At the r²SCAN+rVV10 level, the band of the Si-O stretch of O bonded to Hf and Si (mixed with the Hf-O stretch of O bonded to Hf and Si; one mode per cell) at the reacting site after the step O-HfCl3* + O → O-HfOCl2* + Cl (earlier: HfCl4 binds at O-H and loses Cl as HCl) on hydroxylated (101) face of α-cristobalite SiO2 with 4.9 OH nm⁻² present as single silanols (in-plane cell area of 1.6 nm²) (remark: such values missed their lab check in r2SCAN+rVV10; the product may have lower forms) shows a harmonic wavenumber of 1015 cm^-1 and a harmonic band position after H → D exchange of 1020 cm^-1. According to DFT (PBEsol), the band of the bend of CH bonded to two C and Co (mixed with the C-C stretch of CH bonded to two C and Co; the 3rd highest in wavenumber of 6 such; 2 modes per cell) at the reacting site after the step CoCp(CO)2 → Co(C5H5)(CO)* + CO* on bare Mo(110) surface (in-plane cell area of 1.1 nm²) (remark: such values missed their lab check in r2SCAN+rVV10; the product may have lower forms) has an intensity-weighted ⟨ν̃_harm⟩ of 1023 cm^-1. According to DFT (r2SCAN), beryllium substituting for gallium (BeGa) in GaP (charge -1, Td symmetry, local vibrational mode: the 2nd highest of 3, mostly of atoms other than the defect's Be, in a phonon gap) (remark: its lab check passed, but had no case like this) has a harmonic wavenumber of 314 cm^-1 and a vibrational wavenumber in the harmonic approximation using a cell with 64 sites and a single k point of 321 cm^-1. At the PBEsol at r²SCAN's lattice level, lithium substituting for gallium paired with silicon substituting for gallium (LiGa–SiGa) in monoclinic Ga2O3 (charge +1, at a 4-fold site of Ga, C1 symmetry, local vibrational mode: the 2nd highest of 3, mainly a stretch of O-Si) (remark: its lab check passed, but had no case like this; may lie within the host's longitudinal optical band) shows a harmonic wavenumber of 827 cm^-1.